Simulation summary

HSE06 gives LiNbO3-type nickel titanate a calculated least direct gap of 4.20 eV, a density of 5.13 g/cm³ and an energy above competing phases of 10 meV/atom. Measurements on NiTiO3 (hexagonal, R-3) find a density of 5 g/cm³ (298 K).
r2SCAN+rVV10 predicts that Sc2Te3 [C2/m] has a calculated least direct gap of 0.43 eV.
HSE06 gives lithium hafnate [#15] a calculated least direct gap of 6.10 eV and a calculated band gap with spin-orbit coupling of 5.99 eV.
HSE06 predicts that In₃GaN₄ [#121] has a calculated least direct gap of 0.93 eV and a calculated band gap with spin-orbit coupling of 0.92 eV.
HSE06 predicts that CaLaZn(PO4)F4 [I-4] has a calculated least direct gap of 6.44 eV.
HSE06 predicts that Bi₂Zr₆O₁₅ [#2] has a calculated least direct gap of 3.57 eV.
HSE06 predicts that LiAl6Sb6Br [Pmn21] has a calculated least direct gap of 1.83 eV.
HSE06 predicts that K₃CaMg₅Al₃P₈ [#1] has a calculated least direct gap of 2.35 eV.